DFT results

Calculations on AlN:Zn,Ge (25 and 25 cat%, respectively), layered hexagonal structure with the layers fixed flat (no applied stress, one SQS realization with cell contents Al24Zn12Ge12N48) with DFT-r2SCAN (remark: not checked against measurements) yield an energy above the wurtzite phase of 386.4 meV per formula unit.

With HSE06 on r2SCAN+rVV10 geometries, we obtain for layered hexagonal (held flat) GaN with Zn on 37.5% of the cation sites and W on 12.5% of the cation sites (stress-free, one quasi-random Ga24Zn18W6N48 cell) (remark: not checked against measurements; a structure has almost no gap, so the k-mesh may be too coarse; an electronic state is unsure) an energy above the wurtzite phase of 215.5 meV per formula unit.